Computed values

Q: What does r²SCAN+rVV10//rev-vdW-DF2 give for SiHCH3_ads on ruthenium (0001) (remark: the same calculation in rev-vdW-DF2 missed its lab check; a bond is so stretched that an adsorbate may be little more than its pieces)?
A: The formation energy referenced to gas-phase CH4, SiH4 and H2 is -2.30 eV.

Task: estimate the HSE06 on r²SCAN geometries result for a Zn atom (bonded to 4 O; 2.66 Å from the defect) at interstitial H (charge -1; as a hydroxyl; nearest metals Zn at 2.2 Å, Ga at 2.3 Å, Zn at 2.5 Å, Zn at 2.6 Å and Zn at 2.7 Å) in a-Ga-Zn-O (cation ratio Ga:Zn = 1:5) (remark: such values missed their lab check; a learned potential made the glass; metals trap two of the electrons, and in HSE06 such forms are almost never as stable as charge +1; includes a lasting rearrangement of the glass).
Answer: zinc-67 quadrupolar coupling C_Q -24.4 MHz

Task: estimate the r²SCAN+rVV10 result for one triplet O2 molecule in OSG network (SiCOH) of composition Si32C16O48H32 whose bridging units are 25% CH2 (at one cell's bottleneck, in a ring of 7 Si, 1 C and 6 O atoms, centred 2.02 Å from the nearest atom of the undisturbed glass, closest contact O to H 2.19 Å, at the transition state) (remark: the glass is a bond-switching model; the search can miss sites where the gas takes an electron or reacts).
Answer: largest harmonic wavenumber of the guest species with the host immobilized 1620 cm^-1, harmonic vibrational frequency of the guest's 2nd highest mode with the glass atoms frozen 270 cm^-1, ω_harm of the guest (3rd highest mode, fixed host) 250 cm^-1, 4th highest harmonic vibrational wavenumber of the guest in the rigid glass 200 cm^-1 and 5th highest harmonic vibrational wavenumber of the guest in the rigid glass 140 cm^-1

Task: estimate the B3LYP-D4/C-PCM result for the fourth transition state in the aqueous cleavage of the Si-O bond of Si(NHSiH3)2(OH)-OSiH3 (a cluster model of silicon oxynitride) by water (helped by H3PO4) (3 further explicit waters, etchant at 1 mol/L, associative path; at this point: Si-O breaks).
Answer: r(Si–O_leaving) 2.207 angstrom and imaginary-mode frequency νi (magnitude) 114 cm^-1